{"formula": "trigonal Hg1 La1 Pd1", "sg": "P31m, trigonal", "xc": "DFT-r2SCAN", "density of states within about 0.4 eV of the Fermi energy [states/eV per atom]": 0.670}
{"formula": "Y2Ir3Ga", "sg": "P63/mmc", "case": "Zn substituting for Ga, 1 in 6", "xc": "DFT-HSE06", "density of states within about 0.4 eV of the Fermi energy [states/eV per atom]": 0.456}
{"formula": "tetragonal Co2 Ge1 Li1", "sg": "P4/mmm, tetragonal", "xc": "HSEsol", "density of states within about 0.4 eV of the Fermi energy [states/eV per atom]": 0.277}
{"formula": "tetragonal Ca2 Pt3 Rh1 Si4", "sg": "P-4m2, tetragonal", "case": "neutral Pt vacancy (V_Pt) (4-fold site), 40-site supercell", "xc": "r2SCAN+SOC", "density of states within about 0.4 eV of the Fermi energy [states/eV per atom]": 0.396}
{"formula": "monoclinic Al3 As8 B4 In1", "sg": "Cm, monoclinic", "case": "O substituting for As (O_As) (site 7 of 8), substituted fraction x = 1/24", "xc": "DFT-HSE06", "density of states within about 0.4 eV of the Fermi energy [states/eV per atom]": 0.078}
{"formula": "Mn5Si3-type Zr5Si3", "sg": "P63/mcm", "case": "Ag substituting for Zr (8-fold site), 1 in 20", "xc": "DFT-r2SCAN", "density of states within about 0.4 eV of the Fermi energy [states/eV per atom]": 0.518}
{"formula": "orthorhombic Al1 Cr1 O2 Zr6", "sg": "Amm2, orthorhombic", "xc": "DFT-r2SCAN", "density of states within about 0.4 eV of the Fermi energy [states/eV per atom]": 0.685, "Voigt–Reuss–Hill shear modulus [GPa]": 86.30, "Hill-averaged Young's modulus [GPa]": 216.3, "alloy formation enthalpy from the Cmcm parent compounds Zr₃AlO and Zr₃CrO [meV per atom]": 7.463, "Poisson's ratio (Hill)": 0.253, "isotropic aggregate VP [km/s]": 6.350}
{"formula": "MoPd6Zn", "sg": "P4/mmm", "case": "neutral Mo vacancy, 32-atom cell", "xc": "HSE12", "density of states within about 0.4 eV of the Fermi energy [states/eV per atom]": 0.458}
{"formula": "cubic Ga1 Ni1 Pd1 Sc1", "sg": "F-43m, cubic", "xc": "DFT-HSE06", "density of states within about 0.4 eV of the Fermi energy [states/eV per atom]": 0.428}
{"formula": "orthorhombic Bi1 Te3 Y4", "sg": "Cmmm, orthorhombic", "case": "neutral Te-on-Bi antisite (Te_Bi), 32-site supercell", "xc": "DFT-PBEsol", "density of states within about 0.4 eV of the Fermi energy [states/eV per atom]": 0.530}
{"formula": "monoclinic Al5 Ru6 Ta1", "sg": "C2/m, monoclinic", "case": "Au substituting for Ru (Au_Ru) (next to 7 Al, 6 Ru and 1 Ta), substituted fraction x = 1/18", "xc": "HSEsol", "density of states within about 0.4 eV of the Fermi energy [states/eV per atom]": 0.352}
{"formula": "A15 Mo3Sn", "sg": "Pm-3n", "case": "La substituting for Mo, 8.33% La", "xc": "DFT-HSE06", "density of states within about 0.4 eV of the Fermi energy [states/eV per atom]": 0.440}
{"formula": "trigonal Cu2 Mg1 Si2 Sr1", "sg": "P-3m1, trigonal", "case": "Sn substituting for Mg (Sn_Mg), substituted fraction x = 1/4", "xc": "BLYP", "density of states within about 0.4 eV of the Fermi energy [states/eV per atom]": 0.420}
{"formula": "tetragonal Cu2 La2 O5", "sg": "P4₂/m, tetragonal", "case": "Hf substituting for La (Hf_La), substituted fraction x = 1/8", "xc": "DFT-PBEsol", "density of states within about 0.4 eV of the Fermi energy [states/eV per atom]": 0.365}
{"formula": "monoclinic Fe1 Ru5 Sc6", "sg": "C2/m, monoclinic", "case": "Ni substituting for Ru (Ni_Ru) (site 1 of 3), substituted fraction x = 1/10", "xc": "DFT-HSE06", "density of states within about 0.4 eV of the Fermi energy [states/eV per atom]": 0.412, "electron spin polarization in an energy window around EF [%]": -8.99, "M_tot per cell [μ_B]": 4.84, "maximum local spin moment [μ_B]": 3.135}
{"formula": "hexagonal C1 Mo2 Si1", "sg": "P-6m2, hexagonal", "case": "vanadium substituting for Mo, substituted fraction x = 1/18", "xc": "DFT-PBEsol", "density of states within about 0.4 eV of the Fermi energy [states/eV per atom]": 0.541}